Calculated properties

Formula  Symmetry  System  Functional  Remark  Result
CsTa9Mo6N18  P-62m, hexagonal  -  r²SCAN+rVV10  -  bulk modulus 163 GPa
Zn2AuAlSe4(11-20) slab  R-3m, rhombohedral  -  r²SCAN  -  surface energy 0.36 J/m²
HgV2O6  Ccce  (010) surface  r²SCAN+rVV10  -  semilocal ionisation energy 8.55 eV; semilocal electron affinity 7.23 eV
TiMo2B2(1 1 0) slab  P4/mbm, tetragonal  -  r²SCAN  -  surface energy 3.42 J/m²
LaPd5(21-30) slab  P6/mmm, hexagonal  -  r²SCAN  -  work function 3.90 eV
Li2TeO4  Pbcn, orthorhombic  -  r²SCAN+rVV10  -  net moment 0.00 μB per atom
weberite-type Y3TaO7  C222_1, orthorhombic  -  HSE  -  energy of formation -3.56 eV per atom
Fe3Al2CO2  P-3m1  -  r²SCAN  the magnetic order is undecided  net moment 1.10 μB per atom